With rVV10, we obtain for C12H12N2Te2 (P-1, triclinic) (at 6 gigapascals) a hole effective mass m_h* harmonically averaged over directions of 0.706 mₑ. With WC, we obtain for K2MnCl4Br2 (I4/mmm, tetragonal) (remark: doubtful) a hole effective mass m_h* harmonically averaged over directions of 1.171 mₑ. Calculations on Cu2Bi2ZrO4Se2 (I4/mmm) with r2SCAN+D3(BJ) yield a hole effective mass m_h* harmonically averaged over directions of 0.672 mₑ. Calculations on YTaN2O (P21/c) with DFT (PBEsol) (remark: doubtful) yield a hole effective mass m_h* harmonically averaged over directions of 2.538 mₑ. Calculations on Sr2HfPtO6 (Fm-3m) with mTASK (remark: doubtful) yield a hole effective mass m_h* harmonically averaged over directions of 1.673 mₑ. Calculations on fergusonite GdNbO4 (-1% strain applied along the [010] axis) with DFT (PBEsol) yield a hole effective mass m_h* harmonically averaged over directions of 1.624 mₑ, a maximum local spin moment of 6.874 μB, a strain-induced change in total energy of 0.710 meV/atom and a uniaxial stress (+ tensile, − compressive) of -1.838 GPa. Calculations on CsSrP (P4/nmm) with DFT (r2SCAN) yield a hole effective mass m_h* harmonically averaged over directions of 1.059 mₑ, a shear modulus (VRH average) of 9.06 GPa, a Young's modulus E in the Hill approximation of 23.72 GPa, an elastic constant C11 of 40.54 GPa and an elastic constant C12 of 6.84 GPa. With DFT (PBEsol), we obtain for double perovskite LiLa2RuO6 ((001) biaxial strain, ε_∥ = +2.4%, ε_⊥ = 0) (remark: doubtful: the gap is so narrow that the bands may be inverted) a hole effective mass m_h* harmonically averaged over directions of 2.232 mₑ. With GLLB-SC, we obtain for CdZn5Se4Te2 (P31m, trigonal) (+1.6% isotropic strain within the (0001) plane) a hole effective mass m_h* harmonically averaged over directions of 0.253 mₑ. Calculations on BaSrTl2I6 (R3, rhombohedral) (+4.5% strain applied along the [0001] axis) with DFT (PBEsol) yield a hole effective mass m_h* harmonically averaged over directions of 0.771 mₑ, a median optical excitation energy of 5.523 eV, a strain-induced change in total energy of 1.564 meV/atom and a uniaxial stress (+ tensile, − compressive) of 0.255 GPa. With DFT (PBEsol), we obtain for Ba2Sc2S5 (Ima2, orthorhombic) (same cell size and shape as Ba2Lu2S5) a hole effective mass m_h* harmonically averaged over directions of 0.477 mₑ. Calculations on In2GaSe2S (P3m1, trigonal) (strained +2.4% in shear between [1-100] and [0001]) with r2SCAN+D3(BJ) yield a hole effective mass m_h* harmonically averaged over directions of 0.293 mₑ, a strain-induced change in total energy of 0.494 meV/atom and a τ_shear of 0.265 GPa.